Simulation summary

a-Ga-Zn-O (cation ratio Ga:Zn = 1:1), O atom (bonded to 2 Ga and 1 Zn; 3.38 Å from the defect) at interstitial H (charge -1; as H on metal; nearest metals Zn at 1.6 Å, Zn at 1.8 Å, Ga at 2.9 Å, Zn at 3.2 Å and Zn at 3.3 Å) / HSE06 on r2SCAN geometries (remark: such values missed their lab check; a learned potential made the glass; usually not the lowest form at this charge) / quadrupole coupling C_Q of ¹⁷O: 5.85 MHz
a-InGaZnO (In:Ga:Zn = 1:3:6), Ga atom (bonded to 4 O; 3.49 Å from the defect) at an O vacancy (charge +2; the missing O was bonded to 1 Ga and 3 Zn; nearest metals Zn at 2.3 Å, Zn at 2.5 Å, Zn at 2.6 Å, Ga at 2.8 Å and Zn at 3.2 Å) / r²SCAN (remark: not checked against measurements; a learned potential made the glass; includes a lasting rearrangement of the glass; without the cell's charged background, about 0.2 eV higher per unit of positive charge; with the core hole its sign may differ) / initial-state Ga 1s binding-energy shift (relative to its element's mean in the defect-free film): -0.04 eV / initial-state Ga 1s binding-energy shift (relative to the same atom without the defect): 0.10 eV
ZB gallium monoarsenide, tellurium-on-arsenic substitution next to a vacant gallium site, most stable geometry for each charge state / HSE (remark: the spin is unsure) / relaxation volume (charge 0): -1.6 Å³ / slope of the formation energy with tensile biaxial strain in the (001) plane (charge 0, minimum over orientations): -14 meV/% / slope of the formation energy with tensile biaxial strain in the (001) plane (charge 0, maximum over orientations): 19 meV/% / slope of the formation energy with tensile strain under uniaxial stress along [110] (charge 0, minimum over orientations): -26 meV/% / slope of the formation energy with tensile strain under uniaxial stress along [110] (charge 0, maximum over orientations): 18 meV/%
interstitial P in the Mo(110) subsurface, 1.8 × 10¹⁴ P atoms/cm², most stable position in the 2.15–4.3 Å depth range / rev-vdW-DF2 (remark: in this small cell a structure with slid planes lies lower) / vibrational frequency of P in the fixed host (lowest of three modes): 351 cm⁻¹ / vibrational frequency of P in the fixed host (middle of three modes): 419 cm⁻¹ / vibrational frequency of P in the fixed host (highest of three modes): 616 cm⁻¹
O vacancy near the o-Hf0.5Zr0.5O2(100)/a-Al2O3 interface, layer: amorphous Al2O3, distance from interface 1: 1.3 Å, bonded atoms: 3 Al / HISS (remark: one site in one model; a metastable level in HSE06; the same calculation in HSE06 missed its lab check) / transition level above valence band of orthorhombic Hf0.5Zr0.5O2 (+1/0): 4.02 eV
4H-SiC (P63mc), B on Si's site next to Sc on Si's site, 4H polytype, charge -1, spin 1/2, on the hexagonal site of Si and the quasi-cubic site of Si, about Cs symmetry, nucleus: B with 4 C at 1.69 to 1.82 Å, part of the defect, 1.69 Å from the atom with the most spin / PBEsol on HSE06 geometries / isotropic ¹¹B hyperfine coupling a: -14.1 MHz / axial ¹¹B hyperfine coupling b (A∥ = a + 2b): 1.18 MHz / quadrupole coupling eQVzz/h of ¹¹B: -0.40 MHz / net spin on the atom (in its Voronoi cell): 0.006 electrons
rutile SnO2 (P42/mnm), C on O's site, charge -1, 1 unpaired electron, no free-carrier scattering, 1e20 defects/cm³, averaged over directions / PBEsol (partly with r2SCAN force constants) + T-matrix and Boltzmann transport (remark: the same calculation in r2SCAN missed its lab check on dopants that give free carriers; the defect's scattering is probably a little low; leaves out scattering by the defect's spin or reorientation) / lattice thermal conductivity at 300 K (free paths limited by boundaries to 20 nm): 10.1 W/(m K) / lattice thermal conductivity at 300 K (free paths limited by boundaries to 100 nm): 18.5 W/(m K) / lattice thermal conductivity at 300 K (free paths limited by boundaries to 1000 nm): 28.2 W/(m K)
self-supporting (101)-cut sheet of tetragonal anatase (I41/amd) TiO2 made up of 6 layers of cations, 2×1 supercell, non-passivated, 2 In_Ti and 1 V_O in each 39 Å² cell, dopants placed in the outermost cation layer / one-shot HSE06 on r2SCAN+rVV10 orbitals and geometries (remark: not checked against measurements; the k-mesh can miss a band edge) / ionisation energy (face near the dopants): 7.79 eV / ionisation energy (far face): 8.38 eV
Si0.5Ge0.5(100) with each Si–Ge dimer capped by OH at Si and H at Ge, alternating sides along the row, etch step (*GeH)(*Si)2Si(OH) + H2O(g) + H2O(g) → (*GeH)(*Si)Si(OH)2 + *SiH + H2O(g) (H2O breaking the Si-Si back bond, with a second H2O as the proton's relay), initial coordination shell of Si: O at 1.66 Å, two Si at 2.35 and 2.36 Å, Ge at 2.47 Å, rupture of the 2.36 Å bond, supercell area 1.22 nm² / HSE06-D3(BJ)//r2SCAN+rVV10 with a ωB97M-V cluster correction (remark: not checked against measurements; one random arrangement of the alloy) / co-adsorption energy of both molecules before reaction (negative if bound): -1.23 eV / reaction energy (from the separated reactants to the separated products): -0.63 eV / reaction energy (from the separated reactants to the adsorbed products, before desorption): -1.26 eV / desorption energy of the gaseous product: 0.63 eV
hexagonal lanthanum(III) oxide, aluminum-on-lanthanum substitution, charge -1, Cs but nearly C3v symmetry, local vibrational mode: the 2nd highest of 4 / HSE06 at r2SCAN's lattice (remark: its lab check passed, but had no case like this) / harmonic wavenumber: 682 cm-1
a-InGaZnO (In:Ga:Zn = 3:1:2), O atom (bonded to 2 In and 2 Ga; 3.34 Å from the defect) at an O vacancy with one H 3.6 Å away (charge -1; as H on metal; the missing O was bonded to 3 In and 1 Ga; the metals nearest to the vacant site are Zn at 1.5 Å, Ga at 1.6 Å, In at 2.5 Å, Zn at 2.8 Å and Zn at 3.5 Å) / HSE06 on r2SCAN geometries (remark: such values missed their lab check; a learned potential made the glass; it may ionize in a larger cell; metals trap two of the electrons, and in HSE06 such forms are almost never as stable as charge +1; the sign means little, as η is near 1) / quadrupole coupling C_Q of ¹⁷O: -1.35 MHz
YF3(010) slab, reaction Y(OCH3)2* + F* → Y vacancy + YF(OCH3)2(g) at a top Y atom (originally bonded to 8 F), lateral cell area of 1.66 nm² / rev-vdW-DF2//r2SCAN+rVV10 (remark: not checked against measurements) / desorption energy of the etch product: 5.72 eV
amorphous In-Zn oxide (In:Zn = 1:5), Zn atom (bonded to 4 O; 3.38 Å from the defect) at an O vacancy (charge 0; the missing O was bonded to 1 In and 3 Zn; nearest metals Zn at 1.3 Å, Zn at 1.5 Å, Zn at 2.1 Å, In at 2.6 Å and In at 3.4 Å) / r²SCAN (remark: not checked against measurements; a learned potential made the glass; includes a lasting rearrangement of the glass; with the core hole its sign may differ) / initial-state Zn 1s binding-energy shift (relative to its element's mean in the defect-free film): -0.22 eV / initial-state Zn 1s binding-energy shift (relative to the same atom without the defect): -0.06 eV
cluster of 2 Ta atoms on the bare ZrN(100) surface, most favorable adsorption geometry found, cluster unreacted with the surface / RPBE (remark: the same calculation in r2SCAN+rVV10 missed its lab check) / binding energy per atom against isolated adatoms (positive if bound): 1.08 eV / energy to detach one atom as an isolated adatom: 2.16 eV / energy per atom relative to the bulk metal: 2.42 eV / binding energy per atom against free atoms (positive if bound): 5.06 eV
wurtzite gallium mononitride, tin-on-gallium substitution next to a vacant gallium site, charge +1, spin 3/2, about Cs symmetry, nucleus: Ga with 4 N at 1.93 to 1.95 Å, 3.91 Å from the atom with the most spin / HSE (remark: the ground state is unsure; the isotropic part lacks core polarization) / isotropic ⁶⁹Ga hyperfine coupling a: -31.7 MHz / axial ⁶⁹Ga hyperfine coupling b (A∥ = a + 2b): 1.04 MHz
TaSi2 (P6222), free-standing 0.82 nm diameter [10-10] nanowire, 30 atoms per repeat, as Ta10Si20 / PBEsol + non-self-consistent spin-orbit coupling on rescaled r2SCAN geometries / density of states at the Fermi level: 0.592 states/(eV atom)